First-principles data

| crystal | case | theory | remark | result |
|---|---|---|---|---|
| gaseous VEt4 | name: tetraethylvanadium | B2GP-PLYP-D3(BJ)//ωB97X-D3(BJ) | not checked against measurements; spin-contaminated | vertical detachment energy (VDE) of the anion 1.62 eV |
| gaseous Ge(OH)(iPr-amd) | name: (N,N'-diisopropylacetamidinato)(hydroxo)germanium | B2GP-PLYP-D3(BJ)//ωB97X-D3(BJ) | not checked against measurements; the ion is at best metastable | vertical detachment energy of the isomerized anion 0.99 eV |